Relaxed structures from a DFT study of Mn on Ga's site at the As core of the perfect 60° dislocation in GaAs (F-43m)

They can include metastable forms and reference structures, such as a clean host or a free molecule. Learned potentials proposed many of the starting structures, and made any amorphous part.

The defect in the dipole's cell (As288Ga287Mn, charge +2, net moment 4.6 μB), relaxed in r2SCAN:
576
Lattice="18.9511 -19.7375 -0.8986 22.6495 19.7375 0.508 0 0 16.0337" pbc="T T T"
As 24.811 -0.426 -0.206
As 23.005 -3.697 0.029
Ga 18.329 -2.868 0.018
Ga 25.316 -2.862 0.03
As 16.088 -3.74 0.106
As 20.667 -16.86 0.185
Ga 16.129 -16.041 0.25
Ga 23.051 -16.037 0.17
As 23.198 -13.563 0.226
As 25.606 -10.263 0.24
Ga 20.927 -9.445 0.224
As 20.868 -6.982 0.171
As 27.955 -6.906 0.222
Ga 16.261 -6.187 0.227
Ga 23.176 -6.161 0.153
As 30.336 -3.427 0.199
As 16.282 -13.586 0.311
Ga 25.556 -12.755 0.254
Ga 18.583 -12.737 0.256
As 18.624 -10.278 0.264
Ga 27.95 -9.423 0.289
Ga 30.3 -5.982 0.283
Ga 14.068 -9.487 0.368
As 14.007 -7.062 0.37
Ga 11.653 -3.045 0.424
As 11.781 -10.289 0.482
Ga 32.881 -2.738 0.492
As 11.167 -0.684 0.475
Ga 9.468 -6.377 0.592
As 40.47 -0.436 0.63
As 7.159 -7.055 0.701
As 9.471 -3.996 0.708
As 33.511 -0.32 0.729
Ga 35.922 0.438 0.679
Ga 5.176 -2.852 0.846
As 36.468 2.86 0.822
Ga 34.443 7.04 0.94
As 5.739 -0.438 1.042
Ga 1.258 0.436 0.987
Ga 32.141 3.964 0.996
As 32.131 6.352 1.047
Ga 8.154 0.35 1.093
As 29.905 3.102 1.139
Ga 29.811 10.275 1.145
As 8.828 2.764 1.153
Ga 27.561 7.07 1.233
As 27.52 9.491 1.245
Ga 11.346 3.472 1.305
As 11.315 6.02 1.277
Ga 13.649 6.94 1.347
As 13.658 9.458 1.289
Ga 22.974 10.284 1.343
Ga 25.333 13.591 1.32
Ga 25.443 3.743 1.42
As 18.404 6.161 1.423
As 25.31 6.188 1.353
Ga 20.711 6.988 1.411
As 20.669 9.449 1.376
Ga 16.004 10.281 1.355
As 23.03 12.741 1.367
As 16.068 12.767 1.355
Ga 18.43 13.561 1.388
As 18.637 16.025 1.443
As 25.511 16.044 1.395
Ga 21.016 16.867 1.436
As 16.247 2.847 1.499
As 23.205 2.864 1.52
Ga 18.551 3.698 1.517
As 14.441 -0.523 1.656
Ga 16.673 0.403 1.728
As 21.344 -0.431 1.787
As 28.266 -0.354 1.791
Ga 23.608 0.425 1.758
As 19.509 -3.706 2.043
Ga 21.788 -2.872 2.005
As 26.597 -3.648 2.079
Ga 14.931 -2.919 2.1
Ga 28.947 -2.766 2.132
Ga 30.27 0.898 2.074
As 17.212 -16.885 2.24
Ga 19.547 -16.024 2.197
Ga 22.043 -12.733 2.228
As 22.091 -10.264 2.229
Ga 24.42 -9.442 2.231
As 17.415 -7.004 2.232
As 24.382 -6.966 2.173
Ga 19.695 -6.164 2.168
Ga 26.711 -6.127 2.2
As 19.714 -13.563 2.252
Ga 15.187 -12.742 2.327
As 29.116 -10.308 2.311
Ga 17.484 -9.455 2.272
As 31.476 -6.879 2.317
As 15.205 -10.308 2.352
Ga 12.872 -6.296 2.399
As 12.762 -3.886 2.389
Ga 10.638 -9.541 2.514
Ga 33.857 -6.119 2.455
As 34.023 -3.635 2.501
As 10.612 -7.142 2.564
Ga 36.463 -2.863 2.554
Ga 39.38 0.416 2.644
Ga 6.071 -6.213 2.728
As 36.993 -0.433 2.668
As 6.163 -3.78 2.824
Ga 8.465 -3.099 2.751
Ga 32.579 0.723 2.774
Ga 35.469 3.778 2.841
As 35.546 6.198 2.918
As 2.275 -0.414 3.018
Ga 4.641 0.447 3.024
As 33.177 3.079 2.968
As 9.08 -0.739 3.105
As 5.206 2.871 3.094
Ga 7.647 3.639 3.137
Ga 30.996 7.103 3.074
As 30.962 9.504 3.126
Ga 28.762 3.895 3.161
As 7.756 6.127 3.172
As 28.716 6.302 3.219
Ga 10.134 6.902 3.255
As 24.109 9.455 3.341
Ga 12.486 10.329 3.272
Ga 26.391 10.301 3.264
As 26.423 12.738 3.308
As 12.657 2.713 3.358
As 26.595 2.912 3.43
As 14.872 6.13 3.376
As 21.877 6.161 3.42
Ga 17.202 6.972 3.412
Ga 24.158 7.006 3.361
As 17.176 9.448 3.369
Ga 19.506 10.265 3.379
As 19.571 12.731 3.392
Ga 21.898 13.565 3.378
As 22.097 16.024 3.44
Ga 24.428 16.89 3.408
Ga 13.135 0.257 3.546
As 19.756 2.863 3.546
Ga 14.979 3.647 3.458
Ga 22.034 3.705 3.509
Ga 27.036 0.497 3.743
As 17.869 -0.437 3.782
As 24.811 -0.429 3.803
Ga 20.14 0.418 3.757
As 23.004 -3.699 4.039
Ga 18.334 -2.871 4.03
Ga 25.315 -2.865 4.04
As 16.095 -3.741 4.12
As 20.645 -16.855 4.203
Ga 23.018 -16.012 4.195
As 23.186 -13.547 4.24
As 25.602 -10.259 4.247
Ga 20.926 -9.45 4.232
As 20.866 -6.985 4.181
As 27.955 -6.911 4.227
Ga 16.266 -6.19 4.24
Ga 23.174 -6.164 4.161
As 30.338 -3.429 4.205
Ga 16.132 -16.041 4.259
As 16.28 -13.585 4.323
Ga 18.582 -12.74 4.265
Ga 25.547 -12.747 4.263
As 18.621 -10.281 4.274
Ga 27.95 -9.428 4.293
Ga 30.3 -5.984 4.289
Ga 14.08 -9.519 4.374
As 14.027 -7.1 4.37
Ga 11.648 -3.059 4.396
As 11.796 -10.328 4.481
Ga 32.884 -2.738 4.499
As 11.136 -0.69 4.476
Ga 9.467 -6.409 4.592
As 7.153 -7.071 4.705
As 9.472 -4.024 4.699
As 40.433 -0.436 4.654
As 33.518 -0.319 4.734
Ga 35.931 0.44 4.684
Ga 5.149 -2.865 4.84
As 36.469 2.865 4.831
Ga 34.45 7.009 4.944
As 5.674 -0.442 5.044
Ga 8.074 0.337 5.011
Ga 1.198 0.447 5.027
Ga 32.14 3.956 5.002
As 29.904 3.095 5.145
As 32.132 6.342 5.054
As 8.797 2.739 5.156
Ga 27.559 7.063 5.24
Ga 29.81 10.258 5.152
Ga 11.322 3.45 5.301
As 11.307 6.003 5.288
As 13.653 9.448 5.298
As 27.516 9.483 5.252
Ga 25.323 13.582 5.326
Ga 25.443 3.738 5.427
As 18.396 6.152 5.431
As 25.308 6.183 5.361
Ga 13.644 6.928 5.355
Ga 20.705 6.981 5.419
As 20.663 9.442 5.384
Ga 15.999 10.273 5.364
Ga 22.967 10.277 5.351
As 23.021 12.735 5.374
As 16.063 12.761 5.364
Ga 18.424 13.557 5.399
As 25.49 16.036 5.399
As 16.236 2.837 5.507
As 23.204 2.859 5.527
Ga 18.546 3.688 5.525
As 18.625 16.021 5.457
Ga 20.998 16.864 5.456
As 14.372 -0.53 5.716
Ga 16.635 0.392 5.746
As 21.345 -0.435 5.796
As 28.267 -0.358 5.798
Ga 23.608 0.422 5.766
Ga 21.787 -2.876 6.018
As 19.506 -3.708 6.058
As 26.599 -3.65 6.085
Ga 14.943 -2.922 6.115
Ga 28.948 -2.768 6.139
Ga 30.273 0.891 6.078
Ga 19.542 -16.02 6.22
Ga 22.039 -12.729 6.249
As 22.091 -10.262 6.241
Ga 24.419 -9.44 6.241
As 17.413 -7.006 6.247
As 24.383 -6.966 6.18
Ga 19.694 -6.166 6.18
Ga 26.712 -6.129 6.206
As 17.207 -16.884 6.255
As 19.711 -13.56 6.265
Ga 15.185 -12.739 6.344
As 29.114 -10.308 6.318
Ga 17.482 -9.458 6.285
As 31.475 -6.88 6.325
As 12.79 -3.939 6.333
As 15.201 -10.304 6.378
Ga 12.884 -6.348 6.387
Ga 10.647 -9.594 6.504
As 10.629 -7.206 6.536
Ga 33.855 -6.12 6.464
As 34.019 -3.635 6.511
Ga 36.457 -2.862 6.568
Ga 6.054 -6.248 6.729
Ga 8.402 -3.184 6.717
As 36.982 -0.432 6.684
Ga 39.363 0.419 6.672
As 6.107 -3.816 6.819
Ga 32.582 0.722 6.781
Ga 35.468 3.78 6.856
As 35.543 6.202 6.939
As 2.261 -0.411 7.032
Ga 4.622 0.459 7.041
As 33.176 3.079 6.978
As 8.83 -0.778 7.069
As 5.189 2.88 7.103
Ga 7.623 3.647 7.138
Ga 30.993 7.09 7.081
As 30.96 9.488 7.131
Ga 28.761 3.888 7.168
As 7.75 6.131 7.175
As 28.713 6.294 7.226
Ga 10.129 6.903 7.262
As 24.102 9.448 7.347
Ga 12.485 10.327 7.279
Ga 26.382 10.287 7.27
As 26.407 12.723 7.314
As 12.635 2.736 7.394
As 26.593 2.907 7.438
As 14.868 6.127 7.387
As 21.875 6.156 7.427
Ga 17.203 6.968 7.422
Ga 24.155 6.999 7.368
As 17.175 9.444 7.378
Ga 19.506 10.263 7.389
As 19.57 12.729 7.401
Ga 21.898 13.564 7.389
Ga 24.431 16.89 7.423
Ga 14.991 3.646 7.475
Ga 22.035 3.702 7.516
As 22.098 16.023 7.452
As 19.757 2.859 7.553
Ga 13.194 0.34 7.682
As 17.865 -0.439 7.787
As 24.814 -0.431 7.809
Ga 20.138 0.415 7.761
Ga 27.038 0.494 7.75
As 23.008 -3.702 8.048
Ga 18.327 -2.872 8.045
Ga 25.317 -2.867 8.047
As 16.083 -3.742 8.139
As 20.652 -16.854 8.22
Ga 23.031 -16.021 8.231
Ga 20.927 -9.448 8.244
As 20.869 -6.985 8.19
As 27.955 -6.907 8.234
Ga 23.177 -6.165 8.171
As 30.337 -3.428 8.214
As 11.011 -0.895 8.168
Ga 16.128 -16.04 8.273
As 16.28 -13.586 8.336
As 23.19 -13.552 8.254
Ga 18.582 -12.739 8.278
Ga 25.548 -12.745 8.277
As 18.623 -10.281 8.284
As 25.603 -10.257 8.255
Ga 27.95 -9.423 8.3
Ga 16.257 -6.192 8.252
Ga 30.3 -5.982 8.297
Ga 11.637 -3.263 8.336
Ga 14.067 -9.495 8.398
As 14.004 -7.069 8.407
As 11.783 -10.303 8.514
Ga 32.881 -2.737 8.509
Ga 9.469 -6.548 8.561
As 9.461 -4.185 8.598
As 7.137 -7.106 8.704
As 40.441 -0.434 8.669
As 33.511 -0.319 8.746
Ga 35.922 0.44 8.7
As 36.466 2.863 8.844
Ga 5.164 -2.869 8.854
Ga 7.974 0.432 9.045
Ga 32.141 3.959 9.014
Ga 34.446 7.028 8.966
As 5.639 -0.426 9.066
Ga 1.212 0.447 9.057
As 32.131 6.347 9.066
As 8.78 2.788 9.168
As 29.904 3.1 9.156
Ga 27.554 7.051 9.248
Ga 29.796 10.23 9.158
As 11.303 6.028 9.303
As 13.655 9.455 9.306
As 27.505 9.468 9.258
Ga 25.329 13.586 9.336
Ga 11.337 3.492 9.353
Ga 25.441 3.735 9.436
As 18.403 6.158 9.44
As 25.304 6.177 9.369
Ga 13.65 6.937 9.37
Ga 20.711 6.985 9.427
As 20.668 9.446 9.393
Ga 16.003 10.278 9.373
Ga 22.972 10.281 9.36
As 23.027 12.738 9.384
As 16.065 12.765 9.373
Ga 18.427 13.559 9.409
As 25.5 16.042 9.414
As 16.25 2.848 9.52
As 23.203 2.858 9.536
Ga 18.559 3.694 9.533
As 18.629 16.024 9.467
Ga 21.003 16.866 9.47
Ga 16.644 0.403 9.746
As 14.371 -0.51 9.752
As 21.351 -0.436 9.797
As 28.267 -0.356 9.807
Ga 23.612 0.421 9.77
Ga 21.79 -2.877 10.024
As 19.51 -3.71 10.064
As 26.6 -3.65 10.095
Ga 14.902 -2.93 10.12
Ga 28.948 -2.767 10.148
Ga 30.27 0.897 10.09
Ga 19.543 -16.02 10.232
As 24.385 -6.967 10.19
Ga 19.695 -6.167 10.187
Ga 26.714 -6.128 10.216
As 17.208 -16.884 10.265
As 19.713 -13.56 10.275
Ga 22.042 -12.728 10.259
As 22.093 -10.261 10.25
As 29.118 -10.289 10.326
Ga 17.482 -9.458 10.292
Ga 24.422 -9.442 10.251
As 17.414 -7.008 10.253
As 31.478 -6.872 10.333
As 9.654 -0.921 10.291
Ga 15.184 -12.738 10.352
As 15.201 -10.302 10.385
Ga 12.85 -6.276 10.423
As 12.71 -3.847 10.418
Ga 10.636 -9.541 10.546
Ga 33.858 -6.115 10.473
As 34.021 -3.632 10.52
As 10.598 -7.139 10.597
Ga 8.577 -3.191 10.604
Ga 36.459 -2.861 10.578
Ga 6.093 -6.198 10.728
As 36.983 -0.431 10.694
Ga 39.366 0.419 10.683
As 6.23 -3.756 10.8
Ga 32.578 0.724 10.793
Ga 35.466 3.781 10.866
As 35.543 6.202 10.95
As 33.175 3.08 10.989
As 2.294 -0.41 11.053
Ga 4.679 0.43 11.131
As 5.224 2.868 11.129
Ga 30.996 7.102 11.094
As 30.96 9.504 11.146
Ga 7.669 3.663 11.208
Ga 28.762 3.895 11.179
As 7.758 6.149 11.189
As 28.716 6.302 11.237
Ga 10.134 6.93 11.284
Ga 12.49 10.339 11.289
Ga 26.399 10.307 11.279
As 26.442 12.748 11.317
As 12.67 2.784 11.412
As 26.595 2.912 11.447
As 14.885 6.151 11.398
As 21.881 6.165 11.436
Ga 17.215 6.984 11.43
Ga 24.162 7.01 11.377
As 17.184 9.457 11.386
As 24.116 9.461 11.356
Ga 19.513 10.272 11.397
As 19.578 12.736 11.41
Ga 21.906 13.569 11.399
Ga 24.444 16.896 11.441
Ga 15.007 3.674 11.482
Ga 22.04 3.709 11.525
As 22.11 16.027 11.463
As 19.763 2.866 11.563
Ga 13.149 0.356 11.684
As 17.882 -0.433 11.781
As 24.814 -0.429 11.817
Ga 20.151 0.42 11.759
Ga 27.038 0.497 11.759
Ga 18.324 -2.87 12.043
As 16.081 -3.743 12.131
As 23.008 -3.7 12.056
Ga 25.318 -2.865 12.056
As 20.658 -16.856 12.226
Ga 23.038 -16.018 12.228
As 20.87 -6.984 12.198
As 27.956 -6.904 12.245
Ga 23.178 -6.164 12.179
As 30.337 -3.426 12.223
Ga 16.127 -16.039 12.28
As 16.281 -13.584 12.343
As 23.195 -13.55 12.262
Ga 18.582 -12.738 12.285
Ga 25.556 -12.746 12.292
As 18.624 -10.28 12.291
As 25.606 -10.257 12.268
Ga 20.928 -9.447 12.252
Ga 27.951 -9.42 12.313
Ga 16.258 -6.191 12.254
Ga 30.301 -5.98 12.307
As 10.99 -0.645 12.282
Ga 14.067 -9.489 12.398
As 14.004 -7.063 12.403
As 11.786 -10.301 12.524
Ga 11.596 -3.035 12.46
Ga 32.881 -2.737 12.518
Ga 9.448 -6.335 12.611
As 7.151 -7.045 12.724
As 9.407 -3.93 12.727
As 40.449 -0.433 12.678
Ga 35.921 0.441 12.708
Ga 5.228 -2.83 12.839
As 33.511 -0.318 12.755
As 36.466 2.864 12.852
As 5.973 -0.487 12.972
Mn 8.562 0.304 12.954
Ga 32.14 3.962 13.023
Ga 34.445 7.031 12.973
Ga 1.223 0.441 13.063
As 32.131 6.349 13.076
As 8.928 2.8 13.163
As 29.904 3.102 13.166
Ga 29.812 10.28 13.169
Ga 11.345 3.573 13.348
As 11.34 6.086 13.309
Ga 27.563 7.073 13.258
As 13.668 9.481 13.315
As 27.522 9.496 13.269
Ga 25.349 13.593 13.339
Ga 25.445 3.745 13.445
As 18.408 6.167 13.449
As 25.312 6.19 13.378
Ga 13.67 6.973 13.379
Ga 20.715 6.992 13.436
As 20.674 9.453 13.401
Ga 16.012 10.293 13.382
Ga 22.979 10.287 13.368
As 23.042 12.744 13.389
As 16.072 12.776 13.382
Ga 18.433 13.565 13.417
As 25.557 16.042 13.403
As 16.255 2.861 13.529
As 23.207 2.865 13.545
Ga 18.561 3.705 13.543
As 18.634 16.028 13.475
Ga 21.01 16.868 13.477
As 14.445 -0.503 13.694
Ga 16.683 0.419 13.743
As 21.35 -0.431 13.805
As 28.266 -0.354 13.817
Ga 23.613 0.426 13.779
Ga 21.787 -2.872 14.029
As 19.506 -3.706 14.067
As 26.599 -3.648 14.104
Ga 14.924 -2.917 14.118
Ga 30.269 0.898 14.1
Ga 19.544 -16.019 14.232
As 24.385 -6.965 14.2
Ga 19.694 -6.164 14.193
Ga 26.713 -6.126 14.226
Ga 28.948 -2.765 14.158
As 17.209 -16.884 14.27
As 19.714 -13.559 14.281
Ga 22.043 -12.727 14.264
As 22.094 -10.26 14.258
As 29.119 -10.29 14.339
Ga 17.483 -9.455 14.299
Ga 24.422 -9.44 14.261
As 17.414 -7.005 14.258
As 31.478 -6.871 14.343
Ga 15.184 -12.734 14.357
As 15.201 -10.298 14.387
Ga 12.861 -6.269 14.417
As 12.743 -3.848 14.418
Ga 10.632 -9.513 14.536
Ga 33.858 -6.114 14.482
As 34.021 -3.632 14.528
As 10.599 -7.107 14.582
Ga 36.459 -2.862 14.584
As 36.983 -0.433 14.699
Ga 39.365 0.418 14.685
Ga 6.079 -6.191 14.758
As 6.169 -3.758 14.848
Ga 8.454 -3.007 14.823
Ga 32.577 0.724 14.802
Ga 35.466 3.782 14.873
As 2.379 -0.417 15.017
Ga 4.819 0.401 14.973
As 33.175 3.08 14.996
As 35.544 6.204 14.956
As 5.258 2.854 15.099
Ga 7.701 3.633 15.137
Ga 30.996 7.113 15.1
As 9.132 -0.664 15.174
Ga 28.763 3.901 15.187
As 7.771 6.128 15.196
As 28.718 6.309 15.245
As 30.962 9.516 15.152
Ga 10.139 6.928 15.289
Ga 12.49 10.34 15.299
Ga 26.396 10.31 15.29
As 26.433 12.748 15.335
As 12.661 2.74 15.379
As 14.882 6.143 15.404
As 21.882 6.166 15.445
Ga 17.21 6.981 15.44
Ga 24.162 7.011 15.386
As 17.184 9.457 15.394
As 24.115 9.461 15.366
Ga 19.514 10.273 15.405
As 19.583 12.738 15.416
Ga 21.914 13.572 15.402
Ga 24.478 16.898 15.42
As 26.596 2.916 15.456
Ga 14.982 3.659 15.489
Ga 22.04 3.71 15.534
As 22.132 16.03 15.46
Ga 13.146 0.276 15.581
As 19.763 2.867 15.572
As 17.886 -0.43 15.794
Ga 20.152 0.421 15.773
Ga 27.036 0.5 15.769
